Calculated properties

r2SCAN+rVV10 gives the reaction HfCl4 → HfCl3* + Cl* on amorphous HfO2 with 6.7 F per nm² (1.19 nm² cell) (remark: this method missed its lab check on barriers; a lower path may exist; an unconfirmed saddle; includes a rearrangement of the surface; one patch of a glass that a learned potential made; the saddle may be that of another motion; the slab has a lower form) a reaction barrier from the adsorbed state of 0.52 eV.